compound & space group & case & theory & remark & result \\
\hline
single gas-phase pair of neutral P and Cd atoms & - & lowest-lying state found, classical elastic scattering, repulsive part of the interaction, vs. relative kinetic energy & scalar-relativistic r2SCAN & not checked against measurements & elastic momentum-transfer cross section Q$_{m}$ at 100 eV 3.81 Å²; elastic momentum-transfer cross section Q$_{m}$ at 300 eV 2.35 Å²; elastic momentum-transfer cross section Q$_{m}$ at 1000 eV 1.23 Å²; elastic momentum-transfer cross section Q$_{m}$ at 3000 eV 0.591 Å² \\
reaction Ta(NH)* → Ta* + NH* on N-terminated ε-TaN(10-11) & - & - & optB88-vdW//rev-vdW-DF2 & this method puts whole depositions too far uphill & reaction energy at infinite separation of the adsorbed species 0.56 eV \\
reaction of F⁻ with the SiGe oxide cluster model Ge(OH)$_{3}$-OSiH$_{3}$ that breaks the Ge–O bond in aqueous solution & - & 3 extra explicit H2O, [etchant] = 1 M, associative pathway & r2SCAN-D4/SMD//B3LYP-D4 & this method missed its lab check & free energy of the pre-reaction complex with respect to the isolated reactants at 25 °C 1.7 kJ/mol; ΔG of TS1 for Ge-F bond formation at 25 °C with respect to the separate reactants 10.2 kJ/mol; G$_{rel}$ of the intermediate (adduct, 25 °C, separated reactants as reference) -2.1 kJ/mol; ΔG$_{TS2}$ relative to the free reactants (Ge-O breaking, T = 25 °C) 40.8 kJ/mol; ΔG of the product complex vs. separated reactants (25 °C) 7.6 kJ/mol \\
wurtzite ZnO & P6$_{3}$mc & Bi$_\text{Zn}$ defect & HSE06 & this charge state isn't settled & closest bismuth–oxygen distance, charge state +2 2.09 Å; off-center distance of the Bi dopant, charge state +2 0.01 Å \\
β-Si$_{3}$N$_{4}$ & P6$_{3}$/m & Pd$_\text{i}$ defect & r2SCAN & the spin is unsure; a lower state may be missing & number of unpaired electrons per defect of charge +2 2; number of unpaired electrons per defect of charge +1 1; number of unpaired electrons per defect of charge 0 0.0; number of unpaired electrons per defect of charge -2 0.0; on-site magnetic moment of Pd in the +2 charge state, integrated over the PAW sphere 1.09 μ_B; on-site magnetic moment of Pd in the +1 charge state, integrated over the PAW sphere 0.71 μ_B \\
amorphous 1:1:2 indium-gallium-zinc oxide & - & O atom (bonded to 1 Ga and 3 Zn at 1.95 to 2.07 Å), defect-free, melt-quenched sample 2 & HSE06 on r2SCAN geometries & such values missed their lab check; a learned potential made the glass; the sign means little, as η is near 1 & ¹⁷O C_Q 2.01 MHz \\
Al$_{2}$O$_{3}$ on (0001) Al$_{0.25}$Ga$_{0.75}$N & - & Al atom (bonded to 2 O at 1.80 to 1.87 Å and 2 N at 1.88 to 1.90 Å; 1.9 Å from the defect's centre; 0.8 Å into the Al0.25Ga0.75N from the interface at the Ga face (0001) of Al0.25Ga0.75N) at an N vacancy (charge +1; 1.5 Å into the Al0.25Ga0.75N from the interface at the Ga face (0001) of Al0.25Ga0.75N) in a stack & HSE06 ΔSCF & atoms' shifts narrowly missed their lab check; one small model of the interface; the glass has partly ordered; includes a wider rearrangement of the stack; atoms move off their sites; the frozen core made Al's shifts 12% off in test molecules & Al 2p core-level shift relative to the mean binding energy inside defect-free Al$_{0.25}$Ga$_{0.75}$N 0.94 eV \\
initially unmodified, bare monoclinic HfO$_{2}$($\bar{1}$11) in which 3.1 O per square nanometre have each given way to 2 Cl & - & reaction O(surface) + Cl2(g) → 2 Cl(surface) + 1/2 O2(g), 1.31 nm² surface cell & r2SCAN+rVV10 & not checked against measurements & cumulative average reaction energy up to this coverage, starting from zero -1.27 eV \\
pristine ($\bar{1}$11) facet of m-ZrO$_{2}$ & - & surface O atom (bonded to 2 Zr, and to B of the adsorbate; level with the adsorbate-free surface's top heavy atom) beside reacted B2H6 (rearranged), adsorption density 0.75 nm⁻² & HSE06 ΔSCF on r2SCAN+rVV10 geometries & its lab check passed, but had no case like this; other products may be lower & oxygen 1s ionisation energy referred to the adsorbate-free surface's vacuum level after calibration against a single measured line 535.89 eV; ΔE$_{B}$(O 1s) relative to the substrate line 0.71 eV \\
W_Ir defect 4.4 Å beneath the Al/Ir-terminated (110) surface of IrAl & - & - & r2SCAN+rVV10 on rescaled rev-vdW-DF2 geometries & the same calculation in rev-vdW-DF2 missed its lab check on pure metals & E$_{f}$(W_Ir) with respect to solid W and Ir 3.27 eV \\
Si-Cl bond breaking in SiH$_{3}$-Cl (etch species: HF$_{2}$⁻, solvent: water) & - & 3 extra explicit H2O, [etchant] = 1 M, associative pathway & PBE0-D3(BJ)/SMD//B3LYP-D4 & this method missed its lab check; the change with temperature is unreliable; rough, as its top isn't a saddle & per-bond log10 TST rate (rate in s⁻¹) for 1 M etchant at T = 80 °C 8.0 \\
In-doped stepped Ru(10$\bar{1}$5) (one dopant atom on the Ru site 0.8 Å below the surface) & - & - & r2SCAN+rVV10 on rescaled rev-vdW-DF2 geometries & the same calculation in rev-vdW-DF2 missed its lab check on pure metals & substitutional impurity formation energy (μ_In set by gaseous InH$_{3}$ minus 3/2 H$_{2}$, μ_Ru by bulk solid Ru) -3.34 eV; segregation energy E$_{seg}$ with respect to the same type of site at a depth of 3.9 Å (negative if this site is favoured) -2.08 eV \\